Computed values

DFT-PBEsol predicts that Nb6MoW2Pt3 (Immm, no. 71) (remark: doubtful: the cell and its end members may not have kept one structure) has a ΔE_mix vs. Fm-3m Nb2MoPt and Fm-3m Nb2WPt of -1.513 meV/atom.